Simulation summary

| compound | symmetry | theory | result |
|---|---|---|---|
| Nb₃Mo₂Ru intermetallic | Cmmm | r2SCAN | line resistivity at 8 nm linewidth and 300 K (square cross-section, r2SCAN with any spin-orbit coupling correction) 25.0 uOhm cm; Drude relaxation time at 300 K (r2SCAN, with any spin-orbit correction) 13.6 fs; r2SCAN Ziman electron-phonon resistivity at 77 K, SOC-corrected where applicable 1.53 uOhm cm; ħω_p (r2SCAN, incl. any SOC correction) 5.26 eV; (1/ρ)(dρ/dT) of the phonon-limited resistivity at 300 K in r2SCAN with any SOC correction 0.377 % per K; resistivity anisotropy ρ_max/ρ_min (r2SCAN, with any spin-orbit correction) 1.08 |
| CaPd2As2 | I4/mmm | r2SCAN | line resistivity at 8 nm linewidth and 300 K (square cross-section, r2SCAN with any spin-orbit coupling correction) 26.8 uOhm cm; Drude relaxation time at 300 K (r2SCAN, with any spin-orbit correction) 7.5 fs; r2SCAN Ziman electron-phonon resistivity at 77 K, SOC-corrected where applicable 5.53 uOhm cm; plasma energy ħω_p (r2SCAN) 4.96 eV; (1/ρ)(dρ/dT) of the phonon-limited resistivity at 300 K in r2SCAN with any SOC correction 0.346 % per K; resistivity anisotropy ρ_max/ρ_min (r2SCAN, with any spin-orbit correction) 2.35 |